Simulation summary

Ba2OI2 (Cmmm), uniaxial strain ∥ [010]: +2% by PBE → longest Ba–X distance (X = first-shell neighbor) 2.629 Å, mean lateral strain ε_lat -0.551 %
Co2Ni (Cm), uniaxial strain ∥ [001]: +3% by PET-OMat-S (machine-learned potential) → energy relative to the unstrained structure 6.441 meV per atom, uniaxial stress (+ tensile, − compressive) 6.329 GPa